DFT results

| crystal | functional | remark | result | experimental value |
|---|---|---|---|---|
| film of Ta on GaAs(001) | r2SCAN with HSE06 band edges | this method failed a lab check: a barrier's change between two contacts on one III–V crystal; this method failed a lab check: a barrier's change between two nitrides or other such compounds on Si or Ge | ΦBn 0.662 eV; ΦBp 0.563 eV | Ta on GaAs: Schottky barrier for electrons 0.85 eV (300 K, n-type) |
| 4H-SiC with an amorphous Al₀.₅La₀.₅O₀.₉₁N₀.₃₉ overlayer | dielectric-dependent PBE0 | a learned potential made the glass | calculated gate dielectric bandgap 4.23 eV | - |
| cubic LaRh₂(110) deposited on cubic Li₂S(110), coincidence cell 2 | r2SCAN+rVV10 | - | closest atomic contact across the interface 2.36 Å; interface dipole (ID) 0.381 eV | - |
| film of IrSi on InAlAs₂(110) | DFT (r2SCAN) | - | specific interfacial energy 1.23 J m-2 | - |